Cr2OSe (P21/m) by r2SCAN shifted to the HSE06 gap => RI at 589 nm (33° from the c axis) 3.66, index of refraction for b-polarized light (589 nm) 3.89, refractive index for 589 nm light polarised at an angle of 47° to the a-axis 4.43
monoclinic CuScSe₂ (P2/m, #10) by r2SCAN shifted to the HSE06 gap => index of refraction for b-polarized light (589 nm) 3.93, RI at 589 nm (34° from the c axis) 4.06, refractive index for 589 nm light polarised at an angle of 33° to the a-axis 4.22
monoclinic La₄N₂Te₃ (C2/m, #12) by r2SCAN+rVV10 shifted to the HSE06 gap => index of refraction for b-polarized light (589 nm) 2.79, RI at 589 nm (18° from the c axis) 2.98, refractive index for 589 nm light polarised at an angle of 49° to the a-axis 3.39
rhombohedral LiHgSCl (R3m, #160) by r2SCAN+rVV10 shifted to the HSE06 gap => refractive index perpendicular to the c axis at 589 nm 2.58, refractive index n in the crystallographic c direction at λ = 589 nm 1.98
tetragonal Be₂TeS (I4̄2d, #122) by r2SCAN shifted to the HSE06 gap => refractive index perpendicular to the c axis at 589 nm 2.60, refractive index n in the crystallographic c direction at λ = 589 nm 2.59
monoclinic CsAgCl₄ (C2/c, #15) by r2SCAN+rVV10 shifted to the HSE06 gap => refractive index n in the crystallographic c direction at λ = 589 nm 2.21, index of refraction for b-polarized light (589 nm) 2.52, RI (589 nm, ⊥ bc plane) 2.91
ferroelectric colemanite (CaB₃O₄(OH)₃·H₂O) by r2SCAN shifted to the HSE06 gap => index of refraction for b-polarized light (589 nm) 1.59, refractive index for 589 nm light polarised at an angle of 29° to the a-axis 1.59, RI at 589 nm (49° from the c axis) 1.61; vs measured: Ca2B6O11(H2O)5 (colemanite, P21/c): refractive index = 1.59 (at 589 nm, single value)
orthorhombic Cs₂MoSe₄ (Pnma, #62) by r2SCAN+rVV10 shifted to the HSE06 gap => a-axis refractive index at 589 nm 3.22, index of refraction for b-polarized light (589 nm) 3.41, refractive index n in the crystallographic c direction at λ = 589 nm 3.41
trigonal SrMn(PO₄)₂ (P3̄, #147) by r2SCAN+U shifted to the HSE06 gap => refractive index perpendicular to the c axis at 589 nm 2.00, refractive index n in the crystallographic c direction at λ = 589 nm 2.05
tetragonal Ti₂Ni₂GaBi (I4̄2d, #122) by r2SCAN shifted to the HSE06 gap+SOC => refractive index perpendicular to the c axis at 589 nm 4.76, refractive index n in the crystallographic c direction at λ = 589 nm 4.31
pyroxene SrMnGe₂O₆ by r2SCAN+U shifted to the HSE06 gap => RI at 589 nm (14° from the c axis) 1.81, index of refraction for b-polarized light (589 nm) 1.85, refractive index for 589 nm light polarised at an angle of 29° to the a-axis 1.87
CaCuF4 (I4/mcm) by r2SCAN shifted to the HSE06 gap => refractive index perpendicular to the c axis at 589 nm 1.48, refractive index n in the crystallographic c direction at λ = 589 nm 1.51
monoclinic Cs₂K₄Be₂O₅ (C2/m, #12) by r2SCAN shifted to the HSE06 gap => index of refraction for b-polarized light (589 nm) 1.74, RI at 589 nm (36° from the c axis) 1.74, refractive index for 589 nm light polarised at an angle of 31° to the a-axis 1.77
Pu(PO4)F (Pnma) by r2SCAN shifted to the HSE06 gap => a-axis refractive index at 589 nm 1.87, index of refraction for b-polarized light (589 nm) 1.88, refractive index n in the crystallographic c direction at λ = 589 nm 1.99
orthorhombic ThH₂Po (Pmmn, #59) by r2SCAN shifted to the HSE06 gap+SOC => a-axis refractive index at 589 nm 4.50, index of refraction for b-polarized light (589 nm) 4.60, refractive index n in the crystallographic c direction at λ = 589 nm 5.13
rhombohedral PbMnIn₂I₆ (R3, #146) by r2SCAN+U+rVV10 shifted to the HSE06 gap => refractive index perpendicular to the c axis at 589 nm 2.65, refractive index n in the crystallographic c direction at λ = 589 nm 2.56
monoclinic Rb₂NdPuTe₄ (P2/m, #10) by r2SCAN+rVV10 shifted to the HSE06 gap => principal refractive index at 589 nm (axis nearly normal to the ab plane) 2.44, refractive index for 589 nm light polarised at an angle of 3° to the a-axis 2.80, index of refraction for b-polarized light (589 nm) 2.81
triclinic C₁₂H₂₄Br₂FeN₂₄O₆ (P1̄, #2) by r2SCAN+rVV10 shifted to the HSE06 gap => refractive index for 589 nm light polarised at an angle of 19° to the a-axis 1.60, real part of the refractive index at 589 nm with the electric field 3° off the b axis 1.89, RI at 589 nm (36° from the c axis) 2.25
rhombohedral AgRuF₆ (R3̄, #148) by r2SCAN shifted to the HSE06 gap => refractive index perpendicular to the c axis at 589 nm 3.79, refractive index n in the crystallographic c direction at λ = 589 nm 4.87
orthorhombic AlAsS₄ (I222, #23) by r2SCAN+rVV10 shifted to the HSE06 gap => a-axis refractive index at 589 nm 2.39, index of refraction for b-polarized light (589 nm) 2.16, refractive index n in the crystallographic c direction at λ = 589 nm 2.16
triclinic Bi₁₄MoO₂₄ (P1, #1) by r2SCAN shifted to the HSE06 gap+SOC => real part of the refractive index at 589 nm with the electric field 15° off the b axis 2.43, refractive index for 589 nm light polarised at an angle of 6° to the a-axis 2.43, RI at 589 nm (22° from the c axis) 2.45
monoclinic Ca₂AlTiO₅ (Cc, #9) by r2SCAN+U shifted to the HSE06 gap => RI (589 nm, ⊥ bc plane) 1.86, index of refraction for b-polarized light (589 nm) 2.12, refractive index n in the crystallographic c direction at λ = 589 nm 2.13
SrMn2P2 (I4/mmm) by r2SCAN shifted to the HSE06 gap => refractive index perpendicular to the c axis at 589 nm 3.65, refractive index n in the crystallographic c direction at λ = 589 nm 3.63
triclinic Ag₂CuHgCl₆ (P1, #1) by r2SCAN+rVV10 shifted to the HSE06 gap => RI at 589 nm (59° from the c axis) 2.15, real part of the refractive index at 589 nm with the electric field 51° off the b axis 2.46, refractive index for 589 nm light polarised at an angle of 32° to the a-axis 2.80